First-principles data

| compound | space group | case | theory | remark | result |
|---|---|---|---|---|---|
| monoclinic In3AlN2P2 | Cm, monoclinic | - | DFT (LDA) | - | density of states within about 0.4 eV of the Fermi level 0.073 states/eV per atom |
| rhombohedral TaNb5C3 | R3, rhombohedral | neutral vacant Ta site (Va_{Ta}), 36-atom simulation cell | DFT (PBEsol) | - | density of states within about 0.4 eV of the Fermi level 0.559 states/eV per atom |
| tetragonal AuAl8 | I4/mmm, tetragonal | - | hybrid DFT (HSE06) | doubtful: it includes the strain energy of another functional's geometry | energy of formation -0.1 eV per atom |
| MnFe7 | Cmmm | (100) surface, 6.9 Å film | hybrid DFT (HSE06) | - | calculated band gap 0.0 eV |